Calculated properties

Q: What does N12 give for NiGeO3 (R32) (R32 order with 88% unlike pairs) (remark: not the ground state; doubtful: it includes the strain energy of another functional's geometry)?
A: The relative energy taking the R$\bar{3}$ atomic ordering with 25% unlike-species pairs as zero is 45.28 meV per atom.

Task: estimate the DFT (LDA) result for rhombohedral CdSnO$_{3}$ (R3c, No. 161) (ordered R3 structure with 100% unlike-atom pairs) (remark: doubtful: it includes the strain energy of another functional's geometry).
Answer: relative energy taking the R$\bar{3}$ atomic ordering with 25% unlike-species pairs as zero 20.72 meV per atom

Task: estimate the PET-OMat-S (machine-learned potential) result for rhombohedral NiTiO$_{3}$ (R32, No. 155) (ordered R32 structure with 75% unlike-atom pairs).
Answer: relative energy taking the R$\bar{3}$ atomic ordering with 25% unlike-species pairs as zero 45.36 meV per atom

Q: What does SevenNet-l3i5 (machine-learned potential) give for Zr3PO (R3) (R3 order with 62% unlike pairs)?
A: The relative energy taking the R$\bar{3}$ atomic ordering with 25% unlike-species pairs as zero is 38.05 meV per atom.